At the PET-OMat-S (machine-learned potential) level, In₅P₃As₂ in Imm2, No. 44 shows a formation energy of -0.23 eV/atom.